DFT results

low-density a-InGaZnO4 model with ρ = 5.24 g·cm⁻³, O atom (bonded to 2 In and 1 Ga; 2.92 Å from the defect) at an O vacancy holding one H (charge -1; as H on metal; the missing O was bonded to 2 Ga and 1 Zn; nearest metals Zn at 1.5 Å, Ga at 1.7 Å, Ga at 2.1 Å, In at 3.3 Å and In at 3.8 Å) by HSE06 on r2SCAN geometries (remark: such values missed their lab check; a learned potential made the glass; metals trap two of the electrons, and in HSE06 such forms are almost never as stable as charge +1) → quadrupole coupling C_Q of ¹⁷O 5.87 MHz